DFT results

Calculations on interstitial Au in 4H-SiC in P63mc (net spin 0 μB at charge +1 and 1 μB at charge 0, in a metastable form at charge +1) with r2SCAN meta-GGA (remark: one charge is never the lowest (negative U); such values missed their lab check) yield an emission FWHM at 0 K for hole capture in charge state 0 of 0.32 eV.
With BEEF-vdW + harmonic transition-state theory on rescaled rev-vdW-DF2 geometries and vibrations, we obtain for hydrogen diffusion toward the stepped Mo(321) surface from below (the most weakly bound atom of an adsorbed layer of 14.4 H atoms/nm² (8 per cell), with the others left on the surface, from its most stable site up to 2.15 Å deep to that on the surface, no tunneling) (remark: not checked against measurements; almost no barrier, so only a formal rate) a rate constant at 200 °C expressed as log₁₀(k/s⁻¹) of 13.0, a rate constant at 300 °C expressed as log₁₀(k/s⁻¹) of 13.1 and a rate constant at 400 °C expressed as log₁₀(k/s⁻¹) of 13.1.
Calculations on the fluorine interstitial in cubic Ag in Fm-3m, no. 225 with r2SCAN meta-GGA (remark: not checked against measurements) yield a formation energy relative to the most stable F site of 0.38 eV.
Calculations on an O atom (bonded to 1 In and 2 Zn; to 1 In and 3 Zn without the defect; 2.95 Å from the defect) at an O vacancy (charge 0; the missing O was bonded to 3 In and 1 Zn; nearest metals In at 1.9 Å, In at 2.2 Å, Zn at 2.3 Å, In at 2.3 Å and Zn at 3.2 Å) in amorphous mixed oxide of indium, gallium and zinc in the atomic proportions 4:2:3 with r2SCAN meta-GGA (remark: not checked against measurements; a learned potential made the glass; it may ionize in a larger cell; with the core hole its sign may differ) yield an initial-state O 1s binding energy relative to the average for oxygen in the defect-free film of -0.45 eV and an initial-state ΔBE(O 1s) vs. the same atom without the defect of 0.08 eV.